CsSnBr₃ (cesium tin bromide) (P4/mbm, tetragonal) was studied in r2SCAN+rVV10, where its electron density of states mass equals 0.37 m_e, its effective density of conduction states at 300 K equals 5.7e+18 per cm³, its distance to the next conduction band equals 0.09 eV, its hole mass equals 0.090 m_e, its hole density of states mass equals 0.084 m_e and its effective density of valence states at 300 K equals 6.1e+17 per cm³.
UCsF₅ (Imma, orthorhombic) was studied in r2SCAN+U, where its electron density of states mass equals 37 m_e, its effective density of conduction states at 300 K equals 5.6e+21 per cm³, its distance to the next conduction band of its spin equals 0.22 eV, its hole density of states mass equals 35 m_e, its effective density of valence states at 300 K equals 5.2e+21 per cm³ and its distance to the next valence band of its spin equals 0.21 eV.
PdTlLiO₄ (Imma, orthorhombic) was studied in r²SCAN, where its electron density of states mass equals 0.72 m_e, its effective density of conduction states at 300 K equals 1.5e+19 per cm³, its distance to the next conduction band equals 0.50 eV, its hole mass equals 1.5 m_e, its hole density of states mass equals 1.6 m_e and its effective density of valence states at 300 K equals 5.1e+19 per cm³.
NpMnPbO₅ (P1̄, triclinic) was studied in r2SCAN+U, where its electron density of states mass equals 4.0 m_e, its effective density of conduction states at 300 K equals 2e+20 per cm³, its distance to the next conduction band of its spin equals 0.01 eV, its distance to the conduction bottom of the other spin equals 0.29 eV, its hole mass equals 6.3 m_e and its hole density of states mass equals 5.6 m_e.
AlInCu₂Te₄ (I4̄, tetragonal) was studied in r2SCAN+rVV10, where its electron density of states mass equals 0.25 m_e, its effective density of conduction states at 300 K equals 3.1e+18 per cm³, its distance to the next conduction band equals 0.67 eV, its hole mass equals 0.53 m_e, its hole density of states mass equals 1.4 m_e and its effective density of valence states at 300 K equals 4.2e+19 per cm³.
Within r²SCAN, PuPm₂Sr₃N₆ (C2/m, monoclinic) is found to have an electron density of states mass of 5.8 m_e, an effective density of conduction states at 300 K of 3.5e+20 per cm³, a distance to the next conduction band of its spin of 0.01 eV, a distance to the conduction bottom of the other spin of 0.33 eV, a hole mass of 0.92 m_e and a hole density of states mass of 0.92 m_e.
Sr2Mn(PO4)(P2O7) (P21/c) was studied in r2SCAN+U, where its electron density of states mass equals 2.5 m_e, its effective density of conduction states at 300 K equals 9.7e+19 per cm³, its distance to the next conduction band of its spin equals 0.00 eV, its distance to the conduction bottom of the other spin equals 2.35 eV, its hole mass equals 4.3 m_e and its hole density of states mass equals 4.3 m_e.
PtMnI₆ (P3̄1m, trigonal) was studied in r2SCAN+U+rVV10, where its electron density of states mass equals 6.7 m_e, its effective density of conduction states at 300 K equals 4.4e+20 per cm³, its distance to the next conduction band of its spin equals 0.00 eV, its hole mass equals 2.0 m_e, its hole density of states mass equals 3.5 m_e and its effective density of valence states at 300 K equals 1.7e+20 per cm³.
Within r2SCAN+rVV10, C₁₀H₈O₅ (P1̄, triclinic) is found to have an electron density of states mass of 6.1 m_e, an effective density of conduction states at 300 K of 3.8e+20 per cm³, a distance to the next conduction band of 0.02 eV, a hole mass of 21 m_e, a hole density of states mass of 15 m_e and an effective density of valence states at 300 K of 1.5e+21 per cm³.
Within r2SCAN+rVV10, Mg3Cd2O4(OH)2 (P-3m1) is found to have an electron density of states mass of 0.38 m_e, an effective density of conduction states at 300 K of 5.8e+18 per cm³, a distance to the next conduction band of 1.04 eV, a hole mass of 3.5 m_e, a hole density of states mass of 5.7 m_e and an effective density of valence states at 300 K of 3.4e+20 per cm³.
Within r2SCAN+rVV10, CaSrTl₂Cl₆ (R3, rhombohedral) is found to have an electron density of states mass of 2.1 m_e, an effective density of conduction states at 300 K of 7.4e+19 per cm³, a distance to the next conduction band of 0.06 eV, a hole mass of 4.6 m_e, a hole density of states mass of 6.0 m_e and an effective density of valence states at 300 K of 3.7e+20 per cm³.
Nb₂Ba₅O₁₀ (Cmc2₁, orthorhombic) was studied in r²SCAN, where its electron density of states mass equals 1.2 m_e, its effective density of conduction states at 300 K equals 3.2e+19 per cm³, its distance to the next conduction band equals 0.05 eV, its hole mass equals 26 m_e, its hole density of states mass equals 18 m_e and its effective density of valence states at 300 K equals 2e+21 per cm³.